According to drift-diffusion with the PBEsol barrier (HSE06 oxide band edges), the TiN metal gate on 1.9 nm HfO₂ over 0.7 nm SiO₂ (cap plane: 2 Zr, oxygen plane: 3 N, contact plane: 4 Mo) has a threshold voltage of 0.440 V and a number of channel carriers per unit area of 3.69 10¹²/cm².